Q: What does DFT-r2SCAN give for an In atom (bonded to 5 O; to 6 O without the defect; 2.52 Å from the defect) at an O vacancy (charge +2; the missing O was bonded to 1 In and 2 Ga; nearest metals Ga at 1.7 Å, Ga at 2.3 Å, In at 2.5 Å, Ga at 3.0 Å and Ga at 3.2 Å) in a-InGaO (In:Ga = 1:5) (remark: such values missed their lab check, which had only other elements; a learned potential made the glass)?
A: The quadrupole coupling constant C_Q of ¹¹⁵In is 256 MHz and the electric field gradient asymmetry parameter is 0.37.

Task: estimate the HSE06 on r2SCAN geometries result for orthorhombic Pmc2₁ MgZnO₂ with Nb at 2.6×10²¹ cm⁻³ on 12.5% of Zn sites (ordered alloy, periodic neutral dopants, undoped r2SCAN lattice, site symmetry m, no SOC) (remark: not checked against measurements; the host is distorted throughout the cell; another form is close in energy, and other methods may prefer it).
Answer: doping-induced energy shift of the lowest VBM sublevel, majority spin -0.504 eV, share of the majority-spin VBM spectral weight carried by the lowest split level 17 %, energy shift on doping of the second-lowest component of the split valence band maximum in the majority-spin channel -0.110 eV and spectral weight of the second-lowest VBM-derived level (majority spin) 48 %

Task: estimate the DFT-r2SCAN result for a nearest-neighbor Naᵢ–Mg_{Si} pair in quartz (silicon dioxide) (P3₂21) (charge state -1) (remark: such values missed their lab check).
Answer: initial-state O 1s core-level binding energy shift relative to the pristine crystal for an atom 3.0 Å from the defect center -0.64 eV, initial-state Si 2p core-level binding energy shift relative to the pristine crystal for an atom 3.0 Å from the defect center -1.74 eV, initial-state O 1s core-level binding energy shift relative to the pristine crystal for an atom 3.1 Å from the defect center -3.09 eV, initial-state O 1s core-level binding energy shift relative to the pristine crystal for an atom 3.5 Å from the defect center -0.13 eV, initial-state O 1s core-level binding energy shift relative to the pristine crystal for an atom 3.7 Å from the defect center -0.18 eV and initial-state Si 2p core-level binding energy shift relative to the pristine crystal for an atom 3.7 Å from the defect center -0.41 eV

Q: What does r2SCAN with HSE06 band edges give for Coᵢ in hafnium dioxide (P4₂/nmc) (remark: a lower state may be missing; less sure for a partly filled d or f shell; an unsure finite-size correction; the host's gap may be too narrow)?
A: The (7+/6+) charge transition level above the VBM is 0.74 eV and the (7+/6+) charge transition level below the CBM is 5.63 eV.

Task: estimate the LAK on r2SCAN geometries result for an O atom (bonded to 1 Ga and 3 Zn; 3.98 Å from the defect) at an O vacancy holding two H (charge 0; as two H on metals; the missing O was bonded to 2 Ga and 1 Zn; nearest metals Ga at 1.7 Å, Ga at 2.9 Å, Ga at 3.1 Å, Zn at 3.6 Å and Ga at 3.7 Å) in a-GaZnO (Ga:Zn = 1:1) (remark: such values missed their lab check; a learned potential made the glass; includes a lasting rearrangement of the glass).
Answer: ¹⁷O NMR quadrupolar coupling parameter C_Q 2.71 MHz

Q: What does r2SCAN+rVV10 give for a single In adatom on bare TaC(100)?
A: The shortest distance to an C atom at the most stable adsorption site is 2.32 Å, the vertical distance above the outermost atom of the clean surface, at the minimum-energy site is 2.27 Å, the Bader charge at the lowest-energy site is 0.13 e and the Hirshfeld spin moment (absolute value) of the adsorbed atom at its global-minimum adsorption site is 0.00 Bohr magnetons.

Task: estimate the DFT-r2SCAN result for a nearest-neighbor Hᵢ–C_{O} pair in alpha-aluminium oxide (M_tot = 0 μ_B at q = +1, M_tot = 1 μ_B at q = 0) (remark: a lower electronic state was found; such values missed their lab check).
Answer: lattice relaxation energy in charge state +1, starting from the relaxed structure of charge state 0 1.50 eV and lattice relaxation energy in charge state 0, starting from the relaxed structure of charge state +1 4.48 eV

Task: estimate the r2SCAN+rVV10 on rescaled r2SCAN geometries result for O trapped at a vacancy of Si in NiSi2 (Fm-3m) (remark: not checked against measurements).
Answer: base-10 logarithm of the number of vacancies per host atom needed to bind half of the oxygen atoms at 100 °C -4.4, base-10 logarithm of the number of vacancies per host atom needed to bind half of the oxygen atoms at 400 °C -2.7 and base-10 logarithm of the number of vacancies per host atom needed to bind half of the oxygen atoms at 800 °C -1.9

Q: What does DFT-PBEsol give for Ru migration along the Σ5 (310)[001] symmetric tilt grain boundary in fcc Cu (remark: the same calculation in r2SCAN missed its lab check; may depend on the cell's width)?
A: The Em(Ru_i) along [13̄0], interstitial or interstitialcy is 1.51 eV.

Q: What does a mean-field microkinetic model on r2SCAN+rVV10//rev-vdW-DF2 (worse than guessing on published processes) give for thermal ALD of CuAl on Al/Cu-terminated η2-CuAl(001) (axes b < c < a) from [CuCl]3, then Al(N(CH3)2)3, then H2 (doses: 10 Pa for 2 s then 100 Pa for 10 s then 100 Pa for 10 s, with 5 s purges) (remark: this model missed its lab check; growth may be false or begin too cold, as the functionals may put it too far downhill; growth from the precursor alone may be false; saturation is unsure, as dense layers rebuild the surface; unlimited, CVD-like growth from an endless supply of gas, off the film's composition, with solid C favoured; the amount may depend on the film's assumed reach; the co-reactant alone keeps depositing its own metal)?
A: The net Al gain per ALD cycle at a substrate temperature of 300 °C is 1200 atoms/nm² and the net Cu gain per ALD cycle at a substrate temperature of 300 °C is 76 atoms/nm².

Task: estimate the DFT-r2SCAN result for a nearest-neighbor Beᵢ–Be_{Ga} pair in gallium(III) nitride (charge +1, Cs symmetry, local vibrational mode: the 7th highest of 10, in a phonon gap).
Answer: E_kin(atom)/E_kin(mode) for the defect Be farther from its nearest N 0.24, kinetic energy distribution (KED) fraction for the more strongly contributing of 2 N atoms located 1.77 Å from the defect Be 0.22, kinetic energy distribution (KED) fraction for the more weakly contributing of 2 N atoms located 1.77 Å from the defect Be 0.21, mode kinetic energy fraction on the defect Be with the shorter nearest-neighbor Be–N distance 0.09, modal KE fraction (N neighbour, 1.68 Å from defect Be) 0.03 and kinetic energy fraction of the mode localized on the larger contributor of the 2 Ga neighbors at 2.41 Å from the defect Be 0.03

Task: estimate the rev-vdW-DF2 result for the band of the S-C stretch of CH2 bonded to C and S (one mode per cell) at the reacting site after the step EtSH → SEt* + H* (EtSH dissociates at a bond to H) on bare Ru(0001) surface (1.0 nm² supercell) (remark: the product may have lower forms).
Answer: mean bond length ⟨r⟩ of the stretching bonds 1.853 Å

Q: What does r2SCAN+rVV10 + SOC give for K adsorbed on free-standing monolayer 1T-SnSe₂ (remark: a shallow level, mostly set by the cell's size; depends on the cell's size; such values missed their lab check)?
A: The (1+/0) charge transition level above the VBM is 0.78 eV, the (1+/0) charge transition level below the CBM is 0.30 eV and the defect level ε(+1/0) with respect to the vacuum level is -5.52 eV.

Task: estimate the DFT-HSE06 result for interstitial hydrogen close to the interface of SiO₂ with the (112̄0) face of 4H-SiC (within amorphous SiO₂, 4.3 Å off interface 1, attached to 1 O in charge state q = +1, to 1 Si in charge state q = -1) (remark: one site in one model; not converged with the cell's size; this method missed its lab check).
Answer: (+1/-1) charge transition level above the VBM of 4H-SiC 2.42 eV, +1/-1 transition level below the CBM of 4H-SiC 0.71 eV, +1/-1 trap level above the valence band edge of amorphous SiO₂ 4.73 eV and CTL (+1/-1) depth below the a-SiO₂ CBM 2.74 eV

Q: What does DD-r2SCAN + one-dimensional multiphonon theory with HSE06 coupling give for a nearest-neighbor V_{Ge}–B_{Ge} pair in germanium (M_tot = 1 μ_B at q = -2, M_tot = 0 μ_B at q = -3) (remark: the pair isn't bound at some charges; less sure for a partly filled level; depends on the cell's size; other routes probably dominate; such values missed their lab check badly, and real capture can be far faster)?
A: The electron capture cross section by direct multiphonon emission at room temperature for the defect in charge state -2 is 7.6e-17 cm².

Q: What does RPBE//rev-vdW-DF2 give for the reaction Hf(CH3O)(MeCp)2(NH2)* → Hf(CH3O)(MeCp)2* + NH2* on Hf/N-terminated HfN(100) (remark: this method puts whole depositions too far uphill)?
A: The surface reaction energy ΔE, each adsorbate in its own cell is 0.50 eV.

Task: estimate the rev-vdW-DF2 result for the band of the antisymmetric N-H stretch of hydrogen-bonded NH2 bonded to Al (one mode per cell) at the reacting site before the step N-H* + N-Hf(NH2)3* → (N)2Hf(NH2)2* + NH3 (earlier: HfCl4 binds at N-H and loses Cl as HCl, then NH3 replaces the grafted group's Cl with NH2, releasing HCl (three times)) on AlN(10-10), with one NH2 on each top Al and one H on each top N (0.9 nm² cell) (remark: not checked against measurements).
Answer: IR intensity per cell with the field normal to the surface 0.2 km/mol

Task: estimate the r2SCAN+rVV10 result for the ligand transfer F* + CH3COCl → Cl* + CH3COF, which hands Cl to a top Ga atom (originally bonded to 3 F and 2 O) on β-Ga₂O₃(010) slab with a fluorinated surface holding 11.6 F per nm² (surface unit cell of 1.37 nm²) (remark: the ligand ends on another atom; the surface is metastable, as it has a lower form).
Answer: r(Cl-Ga) in the product, atoms meant to bond 3.57 Å

Task: estimate the RPBE on r2SCAN geometries result for Sn migration by the vacancy mechanism in RuSi (Pm-3m) (starting from Sn on Ru's site and a vacancy of Ru, whose lowest pair has Sn moved to Si's site, rich limits set by the pure elements or spontaneous vacancies, ignoring other compounds) (remark: the same calculation in r2SCAN missed its lab check; may not be converged with the cell's size; an upper bound; diffusion in real samples may be far faster).
Answer: Q with thermal equilibrium vacancies (Ru-rich limit) 3.66 eV and Q with thermal equilibrium vacancies (Si-rich limit) 3.19 eV

Q: What does r2SCAN+rVV10 give for Agᵢ in Bi₃SbTe₆ (R3̄m) (atomically ordered alloy)?
A: The Bader charge of the Ag atom in charge state +1 is 0.20 e.

Q: What does DFT-PBEsol give for the step running along [011̄] that results from misorientation towards (111) on the (211) surface of wolfram (Im3̄m) (vicinal model: unreconstructed (322), single-height steps, terrace width = 9.1 Å) (remark: the same calculation in r2SCAN+rVV10 missed its lab check; not converged with the slab's thickness or the k-mesh; depends on the convention for the terraces' area, here their perpendicular projection)?
A: The step energy per repeat unit along the edge is 431 meV and the formation energy per unit length of step edge is 96.6 meV/Å.

Q: What does r2SCAN+rVV10 give for a gain peak (mostly the bend of NH bonded to two Si; the lower in wavenumber of 2 such) in the infrared difference spectrum (after less before, reacting groups only, field normal to the surface, 20 cm-1 line width) of the step N-H* + B2H6 → N-B2H5* + H2 on β-Si₃N₄(0001) surface terminated with 6.0 NH₂ and 6.0 NH per nm² (1.5 nm² supercell) (remark: not checked against measurements; the product may have lower forms)?
A: The infrared intensity per cell of a single line as high as the gain peak is 11 km/mol.

Task: estimate the DFT-PBEsol result for polar orthorhombic (Pca21) ZrO2 with Y on 12.5% of the cation sites and W on 6.25% of the cation sites (stress-free, one quasi-random Zr26Y4W2O64 cell, uniform polarization reversal with the polar and spacer layers swapping roles) (remark: the same calculation in r2SCAN+rVV10 missed its lab check; real films switch at far lower fields).
Answer: intrinsic coercive field from the maximum slope of the switching path, forward 9.2 MV/cm and Ec (intrinsic, max. path slope, backward) 6.7 MV/cm

Q: What does PW6B95-D3(BJ)//ωB97X-D3(BJ) give for the gas-phase protolysis Si(CH3)(N(CH3)2)(OCH3)2 + CH3OH → Si(N(CH3)2)(OCH3)3 + CH4 (remark: the same calculation in ωB97M-V missed its lab check on activation energies)?
A: The enthalpy barrier at 298 K with respect to the free reactants on the singlet potential energy surface is 157.2 kJ mol⁻¹.

Task: estimate the r2SCAN+rVV10 result for the reaction Si-N + H2 → Si-H + H-N of one molecule with one Si-N bond in hydrogenated amorphous silicon carbonitride (SiCN:H) with 21% H (modelled as Si46N32C26H28) (at one 1.74 Å bond picked as typical, with the attacked Si bonded to 2 N and 2 C, and the leaving N to 3 Si at angles of 90° and 129° to the bond) (remark: this method missed its lab check on reaction energies; the glass is a bond-switching model; other bonds change too; this glass's gap and easiest reactions may be those of defects; the attacked bond doesn't fully break).
Answer: reaction Gibbs energy at 25 °C and 1 bar partial pressure of each gas 2.21 eV, reaction Gibbs energy at 400 °C and 1 bar partial pressure of each gas 2.73 eV and reaction Gibbs energy at 900 °C and 1 bar partial pressure of each gas 3.44 eV

Task: estimate the LAK on r2SCAN geometries result for an O atom (bonded to 1 In, 1 Ga and 2 Zn; 3.82 Å from the defect) at an O vacancy holding one H (charge +1; as H on metal; the missing O was bonded to 2 Ga and 2 Zn; nearest metals Ga at 1.8 Å, Ga at 1.9 Å, Zn at 2.5 Å, Zn at 2.7 Å and Zn at 3.3 Å) in amorphous In-Ga-Zn-O (In:Ga:Zn = 1:1:4) (remark: such values missed their lab check; a learned potential made the glass; includes a lasting rearrangement of the glass).
Answer: ¹⁷O NMR quadrupolar coupling parameter C_Q -3.39 MHz

Q: What does PBEsol on HSE06 geometries give for an O vacancy (charge +2; 5.9 Å into the monoclinic HfO2 from the interface; nearest its centre are O at 2.1 Å, Hf at 2.3 Å and Hf at 2.3 Å) in a stack of monoclinic HfO₂(001)/amorphous SiO₂ stack (remark: atoms' shifts narrowly missed their lab check; one small model of the interface)?
A: The initial-state O 1s XPS shift produced by the defect at a single atomic site 2.1 Å from its center is 0.84 eV, the initial-state Hf 4f core-level shift (CLS) in binding energy due to the defect for a single atom at 2.3 Å from its centre (3rd highest in value of 3 inequivalent sites there) is 0.43 eV, the initial-state Hf 4f core-electron binding energy shift (ΔCEBE) induced by the defect on one atom lying 2.3 Å from its centre, the 2nd of 3 classes at that radius from highest to lowest value is 0.50 eV, the defect-induced Hf 4f core-level binding energy shift (initial-state approximation, single atom at 2.3 Å from the defect centre, highest-valued of 3 groups there) is 0.56 eV, the initial-state O 1s core-level shift (CLS) in binding energy due to the defect for a single atom at 2.5 Å from its centre (lower in value of 2 inequivalent sites there) is 0.58 eV and the initial-state contribution to the defect-induced O 1s binding-energy shift ΔEB of an individual atom 2.5 Å from the defect center (algebraically higher of 2 distinct shifts at that distance) is 0.71 eV.

Q: What does r2SCAN with half a core hole give for an O atom (neighbours Zn at 2.00 Å (which has 4 O), Zn at 2.07 Å (5 O), In at 2.11 Å (5 O), In at 2.17 Å (6 O)) in a-InZnO (In:Zn = 1:2) (quenched sample no. 4, free of defects, convolved with a 1 eV broadening function, energies calibrated on the observed peak of ZnO) (remark: not checked against measurements; a learned potential made the glass)?
A: The oxygen K-edge photoabsorption cross section at peak 1 of 3 is 0.83 Mb, the O K-edge absorption cross section at the 2nd of 3 peaks is 0.92 Mb and the O K-edge XANES peak cross-section (peak 3 of 3) is 0.99 Mb.

Q: What does rev-vdW-DF2 give for a single Mn atom adsorbed on bare Si(100) in the p(2×2) asymmetric-dimer reconstruction (remark: the same calculation in r2SCAN+rVV10 missed its lab check on barriers; the adatom is metastable, as it's lower once it enters or rearranges the surface; it may sink or react before it hops; probably depends on the cell's size; assumes that the spin changes freely along the path; functionals disagree on its spin)?
A: The adatom migration barrier for hopping in the most favorable direction is 0.459 eV and the adatom migration barrier for hopping in the second most favourable direction is 0.462 eV.

Q: What does DFT-HSE06 give for Rh_{Zr} in ordered Hf₀.₅Zr₀.₅O₂ (Cmmm) (remark: less sure for a partly filled d or f shell; the host's gap may be too narrow)?
A: The (1+/0) charge transition level above the VBM is 0.96 eV, the (1+/0) charge transition level below the CBM is 4.40 eV, the (0/1-) charge transition level above the VBM is 1.72 eV, the (0/1-) charge transition level below the CBM is 3.64 eV, the (1-/2-) charge transition level above the VBM is 3.96 eV and the (1-/2-) charge transition level below the CBM is 1.39 eV.

Q: What does optB88-vdW//rev-vdW-DF2 give for the elementary step Al(CH₃)₂Cl* + * → Al(CH₃)Cl* + CH₃* on Al-terminated Ni₂Al₃(101̄1) (remark: this method puts whole depositions too far uphill)?
A: The surface reaction energy ΔE, each adsorbate in its own cell is -0.27 eV.

Task: estimate the r2SCAN+rVV10 result for a polar o-phase (Pca21) ZrO₂ (001) film with 6 layers of metal ions and vacuum on both sides (P ∥ c, NH₂⁻(ads) on the P+ face and H⁺(ads) on the P− face, 1 of each per 27 Å² cell) (remark: not checked against measurements; rough, as the bare film leaves this phase).
Answer: ΔE_rxn per pair of charges added to the faces (clean-slab reference, NH₃ consumed, exothermic if negative) -0.474 eV